First-principles data

clean AlN(10-10) surface after uptake of 4.3 H atoms/nm², 0.93 nm^2 surface supercell | RPBE//r²SCAN+rVV10 | ΔV_vac relative to the unmodified surface, referenced to the bulk-like potential in the slab interior: 0.42 eV
Si(110), with one H on each top Si atom, after replacing 7.2 H per nm² by Br, 1.25 nm² cell | r²SCAN+rVV10 (remark: a rebuilt layer, which a real surface needn't reach; this method missed its lab check on level shifts) | ΔV_vac relative to the unmodified surface, referenced to the bulk-like potential in the slab interior: 0.82 eV